GeSi3 (P3m1), at 0.5 GPa by GFN1-xTB (tight binding) => lowest zone-center optical phonon frequency (negative if imaginary) 75.49 cm⁻¹